A Ga atom (bonded to 4 O; to 5 O without the defect; 3.94 Å from the defect) at an O vacancy holding one H (charge +1; as H on metal; the missing O was bonded to 1 In and 2 Ga; nearest metals Ga at 1.7 Å, In at 2.2 Å, Ga at 2.8 Å, Ga at 3.0 Å and Ga at 3.3 Å) in amorphous indium-gallium oxide (1:5 In:Ga) was studied in LAK on r²SCAN geometries (remark: such values missed their lab check; a learned potential made the glass; includes a lasting rearrangement of the glass), where its ⁷¹Ga C_Q equals 19.8 MHz.

Within HSE06 on r²SCAN geometries, a Ga atom (bonded to 5 O; 3.21 Å from the defect) at an O vacancy holding one H (charge +1; as H on metal; the missing O was bonded to 1 In and 2 Ga; nearest metals Ga at 1.8 Å, In at 1.9 Å, Ga at 2.8 Å, Ga at 3.3 Å and Ga at 3.4 Å) in amorphous multicomponent oxide with In, Ga and Zn cations in a mole ratio of 2:3:1 (remark: such values missed their lab check; a learned potential made the glass; the sign means little, as η is near 1) is found to have a ⁷¹Ga C_Q of 9.1 MHz.

Within r²SCAN with semicore states, a Ga atom (bonded to 4 O at 1.82 to 1.87 Å) in amorphous In-Ga-Zn oxide (In:Ga:Zn = 1:1:2) (defect-free, quenched sample 8) (remark: such values missed their lab check; a learned potential made the glass) is found to have a ⁷¹Ga C_Q of -14.9 MHz.

A Ga atom (bonded to 4 O; 3.15 Å from the defect) at an O vacancy with two H 2.1 and 4.1 Å away (charge +2; as one H on metal and a hydroxyl; the missing O was bonded to 1 In and 2 Ga; the metals nearest to the vacant site are Ga at 2.4 Å, In at 2.5 Å, Ga at 2.6 Å, In at 3.2 Å and In at 3.3 Å) in amorphous In-Ga-Zn oxide (In:Ga:Zn = 3:2:1) was studied in r2SCAN meta-GGA (remark: such values missed their lab check; a learned potential made the glass), where its ⁷¹Ga C_Q equals 26.5 MHz and its quadrupolar asymmetry parameter ηQ equals 0.89.

Within LAK on r²SCAN geometries, a Ga atom (bonded to 5 O at 1.86 to 2.01 Å) in Ga2O3 with an amorphous structure (defect-free, melt-quenched sample 7) (remark: such values missed their lab check; a learned potential made the glass) is found to have a ⁷¹Ga C_Q of -6.7 MHz.

A Ga atom (bonded to 4 O; 2.45 Å from the defect) at interstitial H (charge +1; as a hydroxyl; nearest metals Ga at 2.4 Å, Ga at 2.4 Å, Ga at 2.5 Å, Ga at 2.9 Å and Zn at 3.1 Å) in amorphous gallium-zinc oxide (5:1 Ga:Zn) was studied in LAK on r²SCAN geometries (remark: such values missed their lab check; a learned potential made the glass), where its ⁷¹Ga C_Q equals 14.0 MHz.

Within r2SCAN meta-GGA, a Ga atom (bonded to 4 O; 2.35 Å from the defect) at interstitial H (charge -1; as a hydroxyl; nearest metals Ga at 2.4 Å, Ga at 2.6 Å, Ga at 2.6 Å, Zn at 2.7 Å and Zn at 2.8 Å) in amorphous multicomponent oxide with In, Ga and Zn cations in a mole ratio of 1:1:4 (remark: such values missed their lab check; a learned potential made the glass; it may ionize in a larger cell; metals trap two of the electrons, and in HSE06 such forms are almost never as stable as charge +1; includes a lasting rearrangement of the glass) is found to have a ⁷¹Ga C_Q of -8.6 MHz and a quadrupolar asymmetry parameter ηQ of 0.16.

Within HSE06 on r²SCAN geometries, a Ga atom (bonded to 4 O; 3.60 Å from the defect) at an O vacancy with one H 2.1 Å away (charge -1; as H on metal; the missing O was bonded to 3 Ga; the metals nearest to the vacant site are Ga at 1.7 Å, In at 1.7 Å, Ga at 2.7 Å, Ga at 3.3 Å and Ga at 3.4 Å) in amorphous In-Ga oxide (In:Ga = 1:1) (remark: such values missed their lab check; a learned potential made the glass; metals trap two of the electrons, and in HSE06 such forms are almost never as stable as charge +1; includes a lasting rearrangement of the glass) is found to have a ⁷¹Ga C_Q of 14.7 MHz.

Within HSE06 on r²SCAN geometries, a Ga atom (bonded to 5 O; to 4 O without the defect; 3.96 Å from the defect) at an O vacancy (charge 0; the missing O was bonded to 2 Ga and 1 Zn; nearest metals Ga at 1.5 Å, Ga at 1.7 Å, Zn at 2.5 Å, Ga at 3.5 Å and Ga at 3.8 Å) in amorphous Ga-Zn oxide (Ga:Zn = 1:1) (remark: such values missed their lab check; a learned potential made the glass) is found to have a ⁷¹Ga C_Q of 23.3 MHz.

Within LAK on r²SCAN geometries, a Ga atom (bonded to 4 O at 1.78 to 1.87 Å) in amorphous indium-gallium oxide (2:1 In:Ga) (defect-free, melt-quenched sample 8) (remark: such values missed their lab check; a learned potential made the glass; the sign means little, as η is near 1) is found to have a ⁷¹Ga C_Q of 15.1 MHz.

Within r2SCAN meta-GGA, a Ga atom (bonded to 4 O; 3.79 Å from the defect) at an O vacancy (charge 0; the missing O was bonded to 3 In and 1 Ga; nearest metals Ga at 1.6 Å, In at 1.8 Å, In at 2.6 Å, In at 2.7 Å and Ga at 3.2 Å) in amorphous multicomponent oxide with In, Ga and Zn cations in a mole ratio of 1:4:1 (remark: such values missed their lab check; a learned potential made the glass) is found to have a ⁷¹Ga C_Q of 15.7 MHz and a quadrupolar asymmetry parameter ηQ of 0.34.

Within r2SCAN meta-GGA, a Ga atom (bonded to 4 O; 3.44 Å from the defect) at an O vacancy with one H 3.6 Å away (charge -1; as H on metal; the missing O was bonded to 2 Ga and 1 Zn; the metals nearest to the vacant site are Ga at 1.5 Å, Ga at 1.6 Å, Zn at 2.1 Å, Ga at 3.2 Å and Ga at 3.2 Å) in amorphous Ga-Zn oxide (Ga:Zn = 2:1) (remark: such values missed their lab check; a learned potential made the glass; metals trap two of the electrons; includes a lasting rearrangement of the glass) is found to have a ⁷¹Ga C_Q of -17.8 MHz and a quadrupolar asymmetry parameter ηQ of 0.22.

A Ga atom (bonded to 4 O; 2.53 Å from the defect) at an O vacancy with one H 4.4 Å away (charge -1; as H on metal; the missing O was bonded to 3 In; the metals nearest to the vacant site are In at 1.5 Å, In at 2.2 Å, Ga at 2.5 Å, In at 2.7 Å and In at 3.5 Å) in amorphous multicomponent oxide with In, Ga and Zn cations in a mole ratio of 3:1:2 was studied in r2SCAN meta-GGA (remark: such values missed their lab check; a learned potential made the glass; it may ionize in a larger cell; metals trap two of the electrons, and in HSE06 such forms are almost never as stable as charge +1; includes a lasting rearrangement of the glass), where its ⁷¹Ga C_Q equals 27.8 MHz and its quadrupolar asymmetry parameter ηQ equals 0.61.

Within r²SCAN with semicore states, a Ga atom (bonded to 4 O at 1.81 to 1.87 Å) in amorphous In-Ga oxide (In:Ga = 1:2) (defect-free, quenched sample 8) (remark: such values missed their lab check; a learned potential made the glass) is found to have a ⁷¹Ga C_Q of 21.9 MHz.

Within LAK on r²SCAN geometries, a Ga atom (bonded to 6 O; 2.60 Å from the defect) at interstitial H (charge +1; as a hydroxyl; nearest metals In at 2.6 Å, Ga at 2.6 Å, Ga at 2.7 Å, In at 2.9 Å and In at 2.9 Å) in amorphous indium-gallium oxide (3:1 In:Ga) (remark: such values missed their lab check; a learned potential made the glass) is found to have a ⁷¹Ga C_Q of 14.8 MHz.

Within HSE06 on r²SCAN geometries, a Ga atom (bonded to 4 O; 3.85 Å from the defect) at interstitial H (charge -1; as H on metal; nearest metals Zn at 1.6 Å, Ga at 1.7 Å, Ga at 3.1 Å, Zn at 3.2 Å and Zn at 3.4 Å) in amorphous gallium-zinc oxide (1:5 Ga:Zn) (remark: such values missed their lab check; a learned potential made the glass; usually not the lowest form at this charge) is found to have a ⁷¹Ga C_Q of -13.4 MHz.

Within r²SCAN with semicore states, a Ga atom (bonded to 4 O at 1.80 to 1.92 Å) (the higher in coupling of 2 such) in amorphous multicomponent oxide with In, Ga and Zn cations in a mole ratio of 1:2:1 (defect-free, melt-quenched sample 5) (remark: such values missed their lab check; a learned potential made the glass) is found to have a ⁷¹Ga C_Q of 24.7 MHz.

A Ga atom (bonded to 4 O; 2.36 Å from the defect) at an O vacancy (charge +2; the missing O was bonded to 3 Ga; nearest metals Ga at 1.9 Å, Ga at 2.1 Å, Ga at 2.4 Å, Ga at 3.3 Å and Ga at 3.3 Å) in amorphous multicomponent oxide with In, Ga and Zn cations in a mole ratio of 1:3:2 was studied in r2SCAN meta-GGA (remark: such values missed their lab check; a learned potential made the glass; includes a lasting rearrangement of the glass), where its ⁷¹Ga C_Q equals 18.3 MHz and its quadrupolar asymmetry parameter ηQ equals 0.46.

A Ga atom (bonded to 4 O at 1.79 to 1.94 Å) in amorphous multicomponent oxide with In, Ga and Zn cations in a mole ratio of 2:1:2 (defect-free, melt-quenched sample 7) was studied in r²SCAN with semicore states (remark: such values missed their lab check; a learned potential made the glass), where its ⁷¹Ga C_Q equals 35.3 MHz.

A Ga atom (bonded to 4 O; 2.89 Å from the defect) at interstitial H (charge -1; as H on metal; nearest metals Zn at 1.6 Å, Zn at 1.7 Å, Zn at 2.8 Å, Zn at 2.8 Å and Ga at 2.9 Å) in amorphous multicomponent oxide with In, Ga and Zn cations in a mole ratio of 1:3:6 was studied in HSE06 on r²SCAN geometries (remark: such values missed their lab check; a learned potential made the glass; usually not the lowest form at this charge; includes a lasting rearrangement of the glass), where its ⁷¹Ga C_Q equals -12.0 MHz.

A Ga atom (bonded to 4 O; 3.70 Å from the defect) at an O vacancy (charge +2; the missing O was bonded to 1 In, 1 Ga and 1 Zn; nearest metals In at 2.1 Å, Ga at 2.4 Å, Zn at 2.7 Å, Ga at 3.6 Å and Ga at 3.7 Å) in InGaZnO4 quenched into the amorphous state at 3 K ps⁻¹ was studied in r2SCAN meta-GGA (remark: such values missed their lab check; a learned potential made the glass; includes a lasting rearrangement of the glass), where its ⁷¹Ga C_Q equals 12.5 MHz and its quadrupolar asymmetry parameter ηQ equals 0.74.

Within r2SCAN meta-GGA, a Ga atom (neighbours O at 1.83, 1.85, 1.87 and 1.92 Å; nearest metal Ga at 3.13 Å; 2.21 Å from the defect) at interstitial H (charge +1; as a hydroxyl; nearest metals Ga at 2.2 Å, Ga at 2.4 Å, Zn at 2.5 Å, Zn at 2.7 Å and Zn at 2.9 Å) in amorphous gallium-zinc oxide (1:2 Ga:Zn) (remark: such values missed their lab check; a learned potential made the glass) is found to have a ⁷¹Ga C_Q of 17.1 MHz and a quadrupolar asymmetry parameter ηQ of 0.59.

A Ga atom (bonded to 5 O; 3.66 Å from the defect) at interstitial H (charge +1; as a hydroxyl; nearest metals In at 2.7 Å, In at 2.7 Å, In at 2.7 Å, In at 3.2 Å and In at 3.2 Å) in amorphous multicomponent oxide with In, Ga and Zn cations in a mole ratio of 10:1:1 was studied in HSE06 on r²SCAN geometries (remark: such values missed their lab check; a learned potential made the glass; the structure isn't a minimum in HSE06; the sign means little, as η is near 1), where its ⁷¹Ga C_Q equals -16.3 MHz.

A Ga atom (bonded to 4 O; 3.46 Å from the defect) at interstitial H (charge -1; as a hydroxyl; nearest metals Zn at 2.3 Å, Zn at 2.3 Å, Zn at 2.5 Å, Zn at 2.6 Å and Zn at 2.8 Å) in amorphous multicomponent oxide with In, Ga and Zn cations in a mole ratio of 2:1:3 was studied in r2SCAN meta-GGA (remark: such values missed their lab check; a learned potential made the glass; metals trap two of the electrons, and in HSE06 such forms are almost never as stable as charge +1; includes a lasting rearrangement of the glass), where its ⁷¹Ga C_Q equals 7.3 MHz and its quadrupolar asymmetry parameter ηQ equals 0.59.